Calculated properties

| Crystal | Space group | Case | Method | κL,a [W/m·K] | Lattice thermal conductivity κl in the b direction [W/m·K] | Lattice thermal conductivity along the c axis [W/m·K] |
|---|---|---|---|---|---|---|
| CaS2Sn | P21/m | for T = 300 K | r2SCAN+rVV10 | 2.2 | 2.8 | 1.2 |